Simulation summary

Task: estimate the r²SCAN result for Tl3Ge2F11 (Immm).
Answer: formation energy from the elements -2.5 eV/atom